Relaxed structures from a DFT study of these cases:
- an N vacancy with added H near the interface of h-BN on monolayer MoS2
- an N vacancy near the interface of h-BN on monolayer MoS2

They can include metastable forms and reference structures, such as a clean host or a free molecule. Learned potentials proposed many of the starting structures, and made any amorphous part.

A periodic cell (B126HMo26N126S52, charge -1), relaxed in r2SCAN+rVV10:
331
Lattice="11.4384 0 0 0 19.8119 0 0 0 16.3476" pbc="T T T"
S 3.168 0.046 1.521
S 0.091 0.806 1.519
S 8.448 1.562 1.511
S 5.363 2.328 1.51
S 2.287 3.097 1.516
S 10.656 3.859 1.509
S 7.568 4.626 1.484
S 4.479 5.393 1.509
S 1.41 6.154 1.515
S 9.777 6.92 1.511
S 6.685 7.687 1.512
S 3.605 8.444 1.518
S 0.532 9.204 1.521
S 8.89 9.969 1.522
S 5.807 10.728 1.524
S 2.728 11.485 1.526
S 11.086 12.248 1.527
S 8.007 13.01 1.528
S 4.929 13.768 1.528
S 1.848 14.53 1.528
S 10.205 15.292 1.528
S 7.128 16.052 1.527
S 4.05 16.813 1.526
S 0.969 17.575 1.526
S 9.327 18.334 1.523
S 6.248 19.093 1.52
Mo 8.889 3.352 3.046
Mo 5.806 4.117 3.046
Mo 8.01 6.407 3.048
Mo 9.769 0.303 3.067
Mo 6.688 1.065 3.062
Mo 3.608 1.829 3.064
Mo 0.53 2.589 3.063
Mo 2.727 4.88 3.061
Mo 11.09 5.642 3.059
Mo 4.927 7.17 3.06
Mo 1.85 7.931 3.067
Mo 10.211 8.694 3.067
Mo 7.13 9.457 3.068
Mo 4.048 10.216 3.073
Mo 0.97 10.977 3.075
Mo 9.328 11.741 3.076
Mo 6.249 12.501 3.077
Mo 3.169 13.261 3.078
Mo 0.089 14.024 3.079
Mo 8.447 14.786 3.079
Mo 5.371 15.546 3.078
Mo 2.291 16.308 3.078
Mo 10.647 17.071 3.077
Mo 7.569 17.831 3.074
Mo 4.491 18.593 3.073
Mo 1.41 19.355 3.072
S 3.17 0.056 4.62
S 0.088 0.815 4.617
S 8.447 1.58 4.607
S 5.369 2.343 4.605
S 2.287 3.101 4.612
S 10.643 3.86 4.604
S 7.567 4.624 4.59
S 4.489 5.385 4.604
S 1.408 6.147 4.612
S 9.766 6.909 4.606
S 6.691 7.67 4.607
S 3.609 8.433 4.617
S 0.529 9.195 4.62
S 8.889 9.959 4.62
S 5.809 10.719 4.623
S 2.729 11.479 4.626
S 11.086 12.244 4.627
S 8.007 13.007 4.628
S 4.93 13.767 4.629
S 1.849 14.53 4.629
S 10.205 15.294 4.629
S 7.128 16.057 4.628
S 4.052 16.819 4.627
S 0.969 17.581 4.626
S 9.326 18.344 4.623
S 6.25 19.106 4.62
B 5.415 0.059 7.936
N 9.229 0.06 7.936
B 2.964 0.53 7.943
N 6.777 0.532 7.939
B 0.513 1.002 7.938
N 4.326 1.003 7.945
N 1.875 1.474 7.936
B 9.501 1.475 7.949
B 2.147 2.889 7.93
N 1.057 3.834 7.942
B 1.33 5.249 7.936
N 2.692 5.72 7.944
B 2.964 7.135 7.933
B 0.512 7.607 7.933
N 1.875 8.079 7.921
N 10.861 8.55 7.949
B 4.598 9.022 7.946
B 2.147 9.495 7.928
N 3.509 9.966 7.941
B 11.135 9.967 7.941
N 1.058 10.439 7.948
B 8.683 10.438 7.946
B 6.232 10.91 7.943
N 7.594 11.381 7.942
B 7.867 12.797 7.944
B 8.684 17.04 7.945
B 6.232 17.512 7.942
N 7.594 17.984 7.926
B 10.318 18.927 7.95
B 7.867 19.399 7.924
B 7.05 1.947 7.965
N 10.862 1.947 7.951
B 4.599 2.418 7.953
N 8.411 2.419 7.987
N 5.961 2.89 7.993
N 3.51 3.362 7.953
B 11.134 3.362 7.954
B 8.684 3.833 8.005
B 6.232 4.305 8.01
N 10.044 4.306 8
B 3.782 4.776 7.959
N 7.594 4.777 8.046
N 5.144 5.248 8.008
B 10.316 5.721 7.984
N 0.239 6.192 7.955
B 7.866 6.193 8.024
B 5.415 6.663 7.992
N 9.227 6.663 8.016
N 6.777 7.134 8.023
N 4.327 7.606 7.962
B 9.499 8.079 7.974
B 7.049 8.55 7.979
N 8.41 9.021 7.976
N 5.96 9.493 7.961
N 10.046 10.909 7.953
B 3.781 11.383 7.963
B 1.331 11.854 7.985
N 5.143 11.854 7.962
N 2.692 12.326 8.007
B 10.319 12.325 7.971
N 0.242 12.797 8.014
B 5.415 13.269 7.972
N 9.229 13.268 7.969
B 2.964 13.741 8.033
N 6.777 13.74 7.957
B 0.514 14.211 8.039
N 4.325 14.212 8.023
B 9.502 14.683 7.98
B 7.049 15.155 7.954
N 10.863 15.154 8.031
B 4.597 15.627 8.007
N 8.412 15.626 7.959
N 5.959 16.098 7.971
N 3.508 16.57 8.037
B 11.136 16.568 8.014
N 1.058 17.041 8.043
N 10.046 17.512 7.973
B 3.78 17.983 7.987
B 1.33 18.454 7.992
N 5.142 18.456 7.954
N 2.691 18.927 7.984
N 0.241 19.399 7.965
N 1.875 14.683 8.072
B 2.147 16.097 8.052
B 7.594 4.774 11.117
N 5.415 0.056 11.247
B 9.228 0.053 11.243
B 6.776 0.524 11.236
B 4.325 0.997 11.243
N 9.5 1.472 11.236
N 7.049 1.943 11.22
B 10.863 1.942 11.238
N 4.599 2.416 11.236
B 8.411 2.409 11.204
B 5.958 2.881 11.204
B 3.508 3.358 11.237
N 11.135 3.359 11.237
B 1.06 3.831 11.243
N 8.682 3.831 11.187
N 6.234 4.303 11.187
B 10.051 4.303 11.205
N 3.782 4.774 11.236
N 1.331 5.246 11.248
B 5.139 5.249 11.204
B 2.692 5.719 11.242
N 10.318 5.718 11.222
B 0.244 6.191 11.237
N 7.866 6.188 11.185
N 5.415 6.661 11.221
B 9.233 6.664 11.204
N 2.964 7.133 11.247
B 6.774 7.138 11.203
N 0.513 7.604 11.248
B 4.324 7.608 11.236
B 1.875 8.078 11.248
N 9.5 8.075 11.236
N 7.049 8.547 11.236
B 10.863 8.55 11.243
N 4.598 9.019 11.247
B 8.411 9.022 11.236
B 5.958 9.493 11.243
B 3.508 9.965 11.249
B 1.057 10.436 11.25
B 10.044 10.907 11.249
B 7.593 11.379 11.25
B 5.142 11.85 11.25
B 2.691 12.322 11.249
B 0.239 12.793 11.25
N 2.963 13.736 11.25
B 4.324 14.207 11.249
B 1.873 14.679 11.249
B 10.861 15.151 11.25
B 5.958 16.093 11.249
B 3.507 16.565 11.249
B 7.593 17.979 11.249
B 5.141 18.451 11.249
N 7.866 19.396 11.247
N 2.964 0.529 11.253
N 0.513 1.001 11.252
B 1.875 1.471 11.25
N 2.147 2.888 11.251
N 2.147 9.491 11.252
N 11.134 9.962 11.251
N 8.682 10.434 11.25
N 6.231 10.905 11.252
N 3.78 11.377 11.251
N 1.329 11.849 11.251
N 10.316 12.32 11.252
N 7.865 12.792 11.252
N 5.414 13.264 11.251
B 9.227 13.264 11.25
B 6.776 13.736 11.25
N 0.512 14.207 11.25
N 9.499 14.679 11.251
N 7.048 15.151 11.251
N 4.597 15.623 11.25
B 8.41 15.622 11.25
N 2.146 16.095 11.251
N 11.133 16.566 11.252
B 1.056 17.037 11.25
N 8.682 17.038 11.252
N 6.231 17.509 11.251
B 10.044 17.508 11.25
N 3.78 17.982 11.252
N 1.329 18.454 11.254
B 2.691 18.924 11.251
N 10.317 18.925 11.252
B 0.24 19.395 11.251
H 7.592 4.748 13.178
N 7.591 4.762 14.216
N 1.876 14.672 14.428
B 2.147 16.085 14.447
B 7.046 1.925 14.542
N 8.412 2.404 14.531
N 5.954 2.877 14.523
B 8.728 3.778 14.48
B 6.168 4.271 14.473
N 10.044 4.29 14.516
N 5.136 5.234 14.505
B 10.319 5.712 14.521
N 0.232 6.179 14.549
B 7.874 6.244 14.454
B 5.406 6.657 14.511
N 9.224 6.657 14.496
N 6.774 7.128 14.49
N 4.325 7.592 14.54
B 9.502 8.084 14.545
B 7.047 8.557 14.54
N 8.409 9.014 14.543
N 1.058 10.428 14.55
B 3.78 11.374 14.535
B 1.331 11.845 14.512
N 5.142 11.844 14.54
N 2.693 12.315 14.489
B 10.319 12.318 14.532
N 0.242 12.786 14.486
B 5.414 13.261 14.529
N 9.229 13.258 14.535
B 2.964 13.73 14.465
N 6.776 13.73 14.546
B 0.515 14.201 14.461
N 4.325 14.202 14.477
B 9.502 14.673 14.522
B 7.049 15.145 14.548
N 10.863 15.142 14.47
B 4.597 15.616 14.492
N 8.412 15.615 14.542
N 5.959 16.088 14.529
N 3.508 16.558 14.462
B 11.136 16.555 14.486
N 1.058 17.027 14.457
N 10.046 17.499 14.528
B 3.779 17.97 14.513
B 1.329 18.438 14.511
N 5.141 18.446 14.545
N 2.69 18.913 14.519
N 0.24 19.384 14.542
B 5.411 0.043 14.568
N 9.229 0.045 14.576
B 2.959 0.512 14.566
N 6.776 0.523 14.566
B 0.514 0.982 14.576
N 4.322 0.989 14.568
B 9.509 1.448 14.574
N 1.872 1.46 14.578
N 10.861 1.932 14.572
B 4.583 2.396 14.568
B 2.142 2.871 14.588
N 3.505 3.347 14.568
B 11.142 3.339 14.57
N 1.055 3.819 14.576
B 3.763 4.76 14.56
B 1.324 5.234 14.574
N 2.685 5.706 14.566
B 2.958 7.123 14.568
B 0.51 7.599 14.57
N 1.872 8.066 14.577
N 10.86 8.542 14.561
B 4.596 9.015 14.557
B 2.146 9.486 14.569
N 5.958 9.485 14.552
N 3.508 9.954 14.556
B 11.135 9.962 14.564
B 8.684 10.435 14.567
B 6.231 10.905 14.565
N 10.045 10.9 14.554
N 7.593 11.372 14.567
B 7.867 12.79 14.562
B 8.684 17.028 14.556
B 6.231 17.5 14.556
N 7.594 17.974 14.574
B 10.32 18.909 14.556
B 7.867 19.384 14.581

A periodic cell (B126HMo26N126S52, charge -1), relaxed in r2SCAN+rVV10:
331
Lattice="11.4384 0 0 0 19.8119 0 0 0 16.3476" pbc="T T T"
S 1.671 0.388 1.522
S 10.029 1.154 1.524
S 6.947 1.915 1.526
S 3.868 2.671 1.523
S 0.786 3.433 1.526
S 9.148 4.197 1.53
S 6.072 4.956 1.524
S 2.988 5.715 1.518
S 11.343 6.48 1.523
S 8.271 7.241 1.518
S 5.195 8.004 1.517
S 2.108 8.769 1.517
S 10.465 9.529 1.522
S 7.392 10.289 1.522
S 4.311 11.056 1.523
S 1.227 11.818 1.525
S 9.586 12.573 1.522
S 6.505 13.335 1.525
S 3.427 14.1 1.531
S 0.35 14.859 1.525
S 8.705 15.62 1.517
S 5.622 16.385 1.523
S 2.55 17.148 1.526
S 10.911 17.911 1.517
S 7.825 18.677 1.516
S 4.745 19.438 1.522
Mo 8.267 0.639 3.076
Mo 5.187 1.402 3.079
Mo 2.109 2.164 3.08
Mo 10.468 2.926 3.085
Mo 7.388 3.688 3.085
Mo 4.309 4.45 3.078
Mo 1.229 5.212 3.079
Mo 9.586 5.976 3.083
Mo 6.512 6.736 3.077
Mo 3.43 7.497 3.071
Mo 0.349 8.259 3.075
Mo 8.708 9.018 3.079
Mo 5.63 9.782 3.076
Mo 2.549 10.544 3.076
Mo 10.906 11.306 3.079
Mo 7.828 12.067 3.08
Mo 4.748 12.829 3.084
Mo 1.667 13.592 3.085
Mo 10.025 14.353 3.076
Mo 6.947 15.116 3.077
Mo 3.867 15.879 3.084
Mo 0.787 16.641 3.078
Mo 9.146 17.403 3.069
Mo 6.067 18.166 3.074
Mo 2.988 18.928 3.079
Mo 11.347 19.689 3.075
S 1.667 0.385 4.633
S 10.027 1.143 4.635
S 6.947 1.906 4.636
S 3.868 2.673 4.634
S 0.793 3.434 4.637
S 9.148 4.197 4.642
S 6.065 4.961 4.636
S 2.99 5.723 4.63
S 11.351 6.485 4.635
S 8.267 7.246 4.639
S 5.187 8.005 4.63
S 2.111 8.764 4.629
S 10.469 9.527 4.634
S 7.388 10.289 4.634
S 4.309 11.047 4.634
S 1.227 11.809 4.636
S 9.586 12.576 4.634
S 6.511 13.338 4.636
S 3.428 14.1 4.641
S 0.343 14.864 4.636
S 8.707 15.628 4.628
S 5.632 16.39 4.634
S 2.545 17.152 4.636
S 10.902 17.912 4.628
S 7.828 18.671 4.627
S 4.749 19.435 4.633
B 4.475 0.03 7.949
N 8.288 0.031 7.941
B 2.024 0.503 7.946
N 5.837 0.502 7.949
N 3.386 0.974 7.938
B 3.659 2.39 7.946
N 2.569 3.333 7.945
B 2.842 4.749 7.943
N 4.204 5.219 7.943
N 1.751 5.691 7.944
B 4.478 6.634 7.941
B 2.024 7.106 7.929
N 3.387 7.578 7.907
N 0.935 8.05 7.936
B 3.659 8.993 7.928
B 1.208 9.464 7.942
N 5.021 9.466 7.937
N 2.57 9.938 7.94
N 9.105 10.88 7.942
B 9.378 12.294 7.949
N 8.288 13.238 7.948
B 8.56 14.653 7.944
N 9.923 15.124 7.943
N 7.47 15.596 7.946
B 10.195 16.539 7.934
B 7.742 17.012 7.927
N 9.105 17.483 7.907
N 6.653 17.955 7.935
B 0.39 18.427 7.948
B 9.377 18.9 7.925
B 6.926 19.371 7.94
N 10.739 19.371 7.933
B 11.011 0.976 7.965
N 0.934 1.446 7.956
B 8.561 1.448 7.992
B 6.111 1.919 7.98
N 9.922 1.918 8.005
N 7.472 2.389 8.018
B 1.206 2.863 7.97
N 5.021 2.861 7.968
B 10.194 3.335 8.038
N 0.117 3.805 8.01
B 5.295 4.277 7.985
N 6.655 4.747 8.032
B 0.389 5.221 7.998
B 6.929 6.163 8.027
N 10.739 6.163 8.023
N 8.289 6.634 8.037
N 5.839 7.105 7.967
B 11.01 7.577 7.984
B 8.56 8.046 8.005
B 6.111 8.52 7.96
N 9.922 8.52 7.979
N 7.471 8.992 7.966
B 10.194 9.934 7.956
N 0.119 10.409 7.95
B 7.743 10.406 7.955
B 5.292 10.88 7.969
B 2.842 11.352 7.991
N 6.654 11.352 7.96
B 0.391 11.822 7.979
N 4.203 11.825 8.006
N 1.753 12.296 8.015
B 6.925 12.766 7.973
N 10.74 12.767 7.968
B 4.475 13.238 8.035
B 2.025 13.709 8.043
N 5.836 13.711 8.011
B 11.013 14.181 7.98
N 0.935 14.653 8.025
B 6.108 15.125 7.994
B 3.658 15.596 8.045
B 1.207 16.067 8.008
N 5.019 16.068 8.016
N 2.568 16.539 8.029
N 0.118 17.011 7.958
B 5.291 17.483 7.975
B 2.841 17.954 7.986
N 4.202 18.426 7.97
N 1.752 18.898 7.956
B 7.745 3.806 8.052
N 9.105 4.276 8.073
B 9.376 5.692 8.063
N 3.386 14.182 8.067
N 4.475 0.029 11.245
B 8.288 0.033 11.226
N 2.024 0.499 11.245
B 5.837 0.505 11.241
B 3.385 0.974 11.246
N 11.012 0.97 11.235
B 0.934 1.444 11.242
N 8.56 1.444 11.244
N 6.108 1.916 11.249
B 9.922 1.918 11.24
N 3.656 2.385 11.241
N 1.207 2.856 11.24
B 5.018 2.862 11.238
B 2.567 3.331 11.233
N 10.197 3.326 11.24
B 0.117 3.803 11.235
N 5.286 4.271 11.221
N 2.838 4.744 11.215
N 0.392 5.214 11.22
B 4.2 5.218 11.21
B 1.748 5.689 11.213
B 10.73 6.155 11.248
N 4.467 6.632 11.192
N 2.02 7.105 11.205
B 5.838 7.096 11.23
B 3.382 7.575 11.201
B 0.926 8.046 11.227
N 6.107 8.521 11.243
B 9.911 8.521 11.247
N 3.656 8.992 11.213
B 7.478 8.989 11.245
N 1.205 9.465 11.223
B 5.023 9.458 11.233
B 2.567 9.933 11.227
N 10.195 9.943 11.221
B 0.116 10.407 11.23
N 7.742 10.415 11.224
N 5.291 10.88 11.241
B 9.104 10.88 11.23
N 2.84 11.352 11.246
B 6.654 11.351 11.238
N 0.39 11.826 11.245
N 9.377 12.299 11.239
N 6.926 12.77 11.245
B 10.739 12.767 11.244
B 8.288 13.239 11.238
N 11.012 14.184 11.245
N 8.56 14.656 11.228
N 6.109 15.127 11.247
B 9.922 15.126 11.228
B 7.471 15.598 11.227
N 10.194 16.541 11.216
B 0.118 17.012 11.231
N 7.743 17.013 11.212
N 5.293 17.484 11.241
B 9.105 17.485 11.21
B 6.654 17.957 11.225
N 0.391 18.426 11.23
B 4.204 18.428 11.247
B 1.752 18.898 11.243
N 9.377 18.898 11.211
N 6.926 19.37 11.226
B 10.739 19.37 11.224
B 7.471 2.396 11.259
N 7.742 3.803 11.277
B 9.109 4.283 11.264
B 6.65 4.756 11.253
N 9.389 5.678 11.275
N 6.907 6.156 11.263
N 11.009 7.578 11.251
N 8.562 8.067 11.27
B 4.203 11.82 11.252
B 1.752 12.294 11.254
N 4.475 13.239 11.265
N 2.024 13.711 11.268
B 5.837 13.71 11.254
B 3.386 14.181 11.268
B 0.935 14.653 11.255
N 3.659 15.597 11.268
N 1.208 16.069 11.252
B 5.02 16.069 11.252
B 2.569 16.54 11.258
N 2.842 17.955 11.253
B 8.285 6.634 11.572
H 8.281 6.63 12.933
B 8.28 6.641 14.288
B 9.094 17.491 14.448
N 8.005 18.432 14.449
N 0.65 0.037 14.541
B 8.277 0.036 14.494
N 9.639 0.506 14.505
N 7.188 0.976 14.54
N 1.472 4.284 14.546
B 4.201 5.231 14.517
B 1.747 5.702 14.516
N 5.556 5.7 14.529
N 3.107 6.172 14.479
N 0.662 6.644 14.539
B 5.833 7.122 14.537
B 3.378 7.588 14.476
B 0.928 8.058 14.52
N 4.733 8.062 14.506
N 2.288 8.532 14.47
B 5.009 9.474 14.529
B 2.559 9.945 14.497
N 3.918 10.42 14.508
N 1.47 10.89 14.53
B 4.191 11.831 14.547
N 9.639 13.72 14.547
N 7.188 14.191 14.539
B 0.922 14.662 14.549
B 9.911 15.133 14.502
B 7.461 15.604 14.493
N 11.272 15.606 14.508
B 5.01 16.077 14.538
N 8.822 16.076 14.459
N 6.372 16.547 14.492
B 0.105 17.02 14.498
N 1.467 17.491 14.536
B 6.644 17.962 14.485
N 10.455 17.962 14.458
N 5.554 18.903 14.527
B 10.727 19.378 14.497
B 5.827 0.508 14.552
B 3.375 0.982 14.587
N 4.737 1.45 14.589
B 0.923 1.455 14.567
N 2.286 1.924 14.588
B 9.911 1.924 14.563
B 7.461 2.395 14.589
N 11.273 2.395 14.571
B 5.011 2.869 14.588
N 8.823 2.86 14.608
B 2.56 3.344 14.563
N 6.37 3.333 14.61
B 0.105 3.817 14.567
N 3.922 3.812 14.558
B 9.087 4.286 14.605
B 6.654 4.755 14.586
N 10.459 4.755 14.58
N 8.003 5.209 14.601
B 10.729 6.18 14.573
N 9.66 7.12 14.588
N 7.174 7.599 14.575
B 9.916 8.52 14.59
B 7.455 8.994 14.592
N 11.281 9.004 14.57
N 8.823 9.474 14.599
N 6.366 9.95 14.587
B 0.109 10.415 14.562
B 9.094 10.881 14.598
B 6.642 11.359 14.588
N 10.457 11.361 14.589
N 8.005 11.833 14.6
B 1.741 12.303 14.552
N 5.552 12.306 14.571
N 3.102 12.777 14.559
B 10.728 12.773 14.568
N 0.651 13.248 14.563
B 8.277 13.244 14.562
B 5.826 13.718 14.559
B 3.375 14.19 14.567
N 4.737 14.663 14.56
N 2.285 15.134 14.565
B 2.557 16.549 14.556
N 3.92 17.019 14.555
B 4.192 18.434 14.555
B 1.74 18.907 14.553
N 3.102 19.376 14.579

A periodic cell (B126HMo26N126S52, net moment 1 μB), relaxed in r2SCAN+rVV10:
331
Lattice="11.4384 0 0 0 19.8119 0 0 0 16.3476" pbc="T T T"
S 4.456 0.018 1.526
S 1.374 0.779 1.525
S 9.731 1.543 1.53
S 6.654 2.305 1.535
S 3.577 3.065 1.532
S 0.493 3.828 1.532
S 8.85 4.591 1.539
S 5.775 5.352 1.54
S 2.697 6.113 1.532
S 11.051 6.875 1.532
S 7.972 7.635 1.535
S 4.896 8.396 1.531
S 1.815 9.159 1.527
S 10.173 9.919 1.527
S 7.094 10.679 1.526
S 4.013 11.444 1.524
S 0.935 12.207 1.522
S 9.295 12.968 1.522
S 6.213 13.732 1.521
S 3.133 14.496 1.52
S 0.056 15.257 1.52
S 8.416 16.021 1.52
S 5.334 16.784 1.521
S 2.254 17.544 1.52
S 10.615 18.306 1.522
S 7.535 19.071 1.525
Mo 11.053 0.269 3.081
Mo 7.974 1.032 3.085
Mo 4.894 1.793 3.086
Mo 1.814 2.555 3.085
Mo 10.172 3.319 3.089
Mo 7.093 4.082 3.093
Mo 4.015 4.843 3.091
Mo 0.935 5.606 3.088
Mo 9.292 6.369 3.091
Mo 6.214 7.13 3.092
Mo 3.136 7.892 3.086
Mo 0.055 8.653 3.084
Mo 8.413 9.414 3.085
Mo 5.334 10.176 3.083
Mo 2.254 10.939 3.079
Mo 10.614 11.7 3.079
Mo 7.534 12.462 3.079
Mo 4.453 13.225 3.077
Mo 1.374 13.987 3.076
Mo 9.735 14.749 3.076
Mo 6.655 15.512 3.076
Mo 3.574 16.273 3.076
Mo 0.496 17.035 3.076
Mo 8.856 17.797 3.078
Mo 5.775 18.559 3.079
Mo 2.694 19.319 3.079
S 4.454 0.011 4.637
S 1.375 0.772 4.637
S 9.733 1.536 4.641
S 6.653 2.298 4.644
S 3.575 3.06 4.643
S 0.495 3.826 4.643
S 8.852 4.59 4.647
S 5.774 5.352 4.648
S 2.696 6.116 4.644
S 11.054 6.879 4.643
S 7.973 7.64 4.646
S 4.894 8.403 4.643
S 1.815 9.165 4.638
S 10.175 9.925 4.638
S 7.093 10.685 4.638
S 4.012 11.449 4.635
S 0.935 12.21 4.633
S 9.295 12.971 4.633
S 6.213 13.734 4.633
S 3.132 14.496 4.632
S 0.057 15.257 4.632
S 8.416 16.019 4.632
S 5.333 16.781 4.633
S 2.254 17.541 4.633
S 10.615 18.302 4.634
S 7.535 19.064 4.636
B 5.018 0.07 7.949
N 8.832 0.07 7.945
N 6.38 0.542 7.937
B 6.653 1.958 7.94
N 8.015 2.429 7.945
N 7.198 4.787 7.929
B 7.47 6.201 7.925
B 5.018 6.674 7.941
N 8.833 6.673 7.934
N 6.38 7.146 7.91
B 9.104 8.089 7.936
B 6.653 8.561 7.927
N 10.466 8.561 7.949
B 4.202 9.033 7.948
N 8.015 9.034 7.933
N 5.564 9.506 7.947
N 0.661 10.448 7.945
N 1.478 14.693 7.946
B 1.751 16.108 7.937
N 3.113 16.579 7.949
N 0.661 17.052 7.923
B 3.385 17.995 7.945
B 0.933 18.468 7.935
N 2.296 18.939 7.939
B 9.921 18.939 7.948
B 7.47 19.41 7.947
N 11.283 19.411 7.949
B 2.567 0.543 7.973
B 0.117 1.015 7.986
N 3.929 1.015 7.968
N 1.479 1.486 8.009
B 9.105 1.486 7.959
N 10.467 1.958 7.996
B 4.201 2.43 7.983
B 1.751 2.901 8.036
N 5.563 2.901 7.953
N 3.112 3.373 8.026
B 10.739 3.373 8.018
B 8.287 3.844 7.957
B 5.836 4.316 7.951
N 9.65 4.315 7.99
B 3.384 4.788 8.011
B 0.933 5.259 8.037
N 4.745 5.259 7.965
N 2.294 5.731 8.028
B 9.922 5.73 7.98
N 11.283 6.202 8.01
B 2.567 7.145 7.986
B 0.116 7.616 7.978
N 3.928 7.617 7.953
N 1.478 8.089 7.974
B 1.75 9.504 7.952
N 3.112 9.976 7.951
B 10.737 9.976 7.952
B 8.287 10.449 7.974
B 5.836 10.92 7.99
N 9.648 10.921 7.974
B 3.386 11.392 7.97
N 7.198 11.392 8.013
B 0.933 11.864 7.953
N 4.747 11.863 8.005
N 2.296 12.335 7.96
B 9.92 12.336 7.993
B 7.47 12.807 8.044
N 11.282 12.807 7.968
B 5.02 13.278 8.029
N 8.831 13.279 8.036
B 2.568 13.75 7.969
B 0.116 14.222 7.962
N 3.93 14.221 8.004
B 9.103 14.693 8.021
B 6.652 15.164 8.045
N 10.464 15.165 7.978
B 4.202 15.636 7.992
N 8.014 15.636 8.035
N 5.563 16.107 8.019
B 10.737 16.58 7.952
B 8.286 17.051 7.991
B 5.835 17.522 7.982
N 9.647 17.523 7.958
N 7.197 17.994 7.975
N 4.746 18.466 7.954
N 0.662 3.844 8.053
N 6.38 13.75 8.063
N 5.018 0.066 11.243
B 8.832 0.063 11.233
N 2.566 0.535 11.242
B 6.38 0.539 11.239
N 0.117 1.007 11.238
B 3.927 1.007 11.233
B 1.477 1.48 11.238
N 9.106 1.476 11.212
N 6.652 1.954 11.222
B 10.467 1.95 11.22
N 4.196 2.421 11.213
B 8.019 2.421 11.195
N 1.749 2.894 11.236
B 5.556 2.895 11.195
B 3.109 3.367 11.22
N 10.741 3.365 11.213
B 0.661 3.839 11.231
N 8.3 3.827 11.162
N 5.815 4.305 11.161
B 9.651 4.307 11.196
N 3.377 4.783 11.215
N 0.93 5.256 11.242
B 4.739 5.253 11.196
B 2.291 5.728 11.236
N 9.917 5.727 11.223
N 7.472 6.22 11.156
B 11.279 6.199 11.239
N 5.019 6.67 11.222
B 8.831 6.678 11.192
N 2.567 7.143 11.247
B 6.381 7.15 11.191
N 0.115 7.615 11.245
B 3.929 7.614 11.24
B 1.477 8.086 11.25
N 9.106 8.092 11.21
N 6.651 8.565 11.209
B 10.466 8.561 11.234
N 4.201 9.03 11.245
B 8.014 9.034 11.217
B 5.562 9.505 11.233
N 10.739 9.975 11.245
N 8.287 10.448 11.238
N 5.835 10.919 11.244
B 9.649 10.918 11.244
B 7.197 11.39 11.244
B 4.745 11.861 11.249
N 9.921 12.333 11.249
N 7.47 12.805 11.249
B 8.831 13.275 11.249
N 1.75 16.104 11.25
B 3.112 16.576 11.25
N 10.738 16.575 11.25
B 0.661 17.047 11.249
N 8.287 17.048 11.25
B 9.648 17.518 11.248
N 3.384 17.991 11.249
B 7.197 17.992 11.249
N 0.933 18.461 11.248
B 4.746 18.463 11.249
B 2.295 18.933 11.247
N 9.921 18.932 11.243
N 7.469 19.406 11.243
B 11.283 19.404 11.243
N 1.75 9.502 11.252
B 3.112 9.973 11.25
B 0.662 10.446 11.25
N 3.384 11.389 11.251
N 0.934 11.861 11.251
B 2.295 12.332 11.251
B 11.283 12.803 11.25
N 5.018 13.276 11.251
N 2.567 13.747 11.251
B 6.38 13.747 11.25
N 0.117 14.218 11.25
B 3.929 14.219 11.251
B 1.478 14.69 11.25
N 9.104 14.69 11.251
N 6.652 15.162 11.251
B 10.465 15.161 11.25
N 4.201 15.634 11.251
B 8.014 15.633 11.251
B 5.563 16.105 11.251
N 5.835 17.52 11.251
B 7.196 4.784 11.352
H 7.197 4.792 12.716
N 0.659 3.832 14.44
N 6.38 13.738 14.436
B 5.017 0.059 14.55
B 2.567 0.532 14.512
B 0.117 1.003 14.501
N 3.928 1.004 14.525
N 1.478 1.475 14.474
N 10.465 1.946 14.507
B 4.199 2.418 14.534
B 1.749 2.889 14.453
N 3.111 3.362 14.477
B 10.738 3.36 14.498
B 3.382 4.775 14.509
B 0.932 5.247 14.46
N 2.294 5.718 14.471
N 11.28 6.189 14.497
B 2.566 7.133 14.515
B 0.115 7.604 14.521
N 1.477 8.076 14.519
B 1.75 9.492 14.541
N 3.112 9.964 14.544
B 10.737 9.965 14.542
N 0.66 10.436 14.548
B 8.286 10.438 14.526
B 5.836 10.909 14.507
N 9.647 10.909 14.521
B 3.385 11.38 14.525
N 7.197 11.38 14.483
B 0.933 11.852 14.542
N 4.747 11.851 14.49
N 2.295 12.323 14.536
B 9.919 12.324 14.503
B 7.469 12.795 14.453
N 11.281 12.795 14.529
B 5.019 13.266 14.469
N 8.83 13.267 14.461
B 2.568 13.738 14.529
B 0.115 14.21 14.535
N 3.93 14.209 14.495
B 9.102 14.682 14.477
B 6.652 15.153 14.454
N 10.464 15.153 14.519
B 4.202 15.624 14.506
N 8.013 15.625 14.463
N 5.563 16.096 14.48
N 3.113 16.568 14.547
B 10.736 16.568 14.542
B 8.285 17.039 14.505
B 5.835 17.511 14.515
N 9.647 17.512 14.534
B 3.384 17.984 14.546
N 7.196 17.983 14.522
N 4.746 18.456 14.54
N 2.295 18.928 14.546
B 9.92 18.927 14.542
N 11.282 19.4 14.537
N 8.831 0.059 14.553
N 6.38 0.531 14.573
B 9.105 1.473 14.56
B 6.652 1.945 14.609
N 8.015 2.417 14.62
N 5.561 2.89 14.611
N 9.648 4.303 14.573
N 4.744 5.246 14.602
B 9.921 5.718 14.568
B 5.016 6.662 14.612
N 8.831 6.661 14.634
N 3.928 7.604 14.56
B 9.104 8.078 14.588
N 10.464 8.548 14.55
B 6.652 8.551 14.601
B 4.201 9.021 14.556
N 8.014 9.022 14.582
N 5.563 9.493 14.557
N 1.478 14.681 14.552
B 1.75 16.096 14.559
N 0.66 17.04 14.569
B 0.933 18.456 14.552
B 7.469 19.398 14.554
B 8.292 3.828 14.667
B 5.828 4.302 14.674
B 7.471 6.196 14.703
N 6.379 7.134 14.662
N 7.197 4.774 14.762
